Computed values

BaFeO₆I (space group P312, no. 149)
functional: DFT-HSE06
remark: not the ground state
computed width of the largest electronic gap close to E_F: 2.994 eV
computed occupied-unoccupied gap: 2.994 eV
largest local spin magnetic moment μ_spin: 4.174 μB

V2MoPd (space group P4/mmm), (110) surface, 6.5 Å film
functional: DFT-r2SCAN
average distance from each atom to its closest neighbor: 2.548 Å
geometric slab thickness excluding atomic radii: 4.263 Å
minimum distance between any two atoms: 2.521 Å